When a surface F atom (bonded to Hf, and to Zr of the adsorbate; 0.8 Å below the adsorbate-free surface's top heavy atom; one of 2 alike) beside intact adsorbed ZrCl4 on amorphous HfO₂ with 6.7 F atoms/nm² (adsorption density 0.84 nm⁻²) is calculated with r2SCAN+rVV10 (remark: one small patch, and a learned potential made the glass; the surface is metastable, as it has a lower form; a bond of the surface opens), the bond length d(F-Hf) is 2.12 Å and the interatomic distance of the F-Zr bond (substrate to adsorbate) is 2.07 Å.